First-principles data

Crystal  Case  Theory  Remark  Result
Si(100)-(2×1), with one F on each dimer atom  etch step F2(g) → F (on a further Si) + F (on its neighbour Si and the site's own Ge), with the surface's Si-Ge (the named bond) parted (the first reaction of F2 near the Ge-Si back bond of (*Si)2(*SiF)GeF; Ge in place of the reacting Si atom), 1.18 nm² cell  r2SCAN+rVV10  -  F-F distance at the transition state, a bond that the reaction breaks 1.43 Å; lower bound on ν‡, the imaginary frequency at the saddle point 150 1/cm
Si–O bond-breaking reaction in the etching of SiO₂ by aqueous HF₂⁻ with NH₄⁺, modeled by the Si(OSiH₃)₃-OH cluster  3 further explicit waters, etchant at 1 mol/L, its parts already together, associative path  r2SCAN-D4/SMD//B3LYP-D4  this method missed its lab check  effective activation Gibbs energy at 25 °C (maximum rise above the lowest preceding minimum, reactants included) 47.7 kJ mol⁻¹; log10 of the pseudo-first-order Eyring rate constant per bond in s⁻¹ at 25 °C and 1 mol/L preassociated etchant 4.4